Simulation summary

When the (021) facet of DyNiGa₂ in No. 63 (NSP calculation) is calculated with DFT (r2SCAN), the work function Φ is 3.62 eV.
We ran DFT (r2SCAN) on the (102̄) facet of Zr₂V₃Si₄ in No. 14 and found that its work function Φ is 3.53 eV.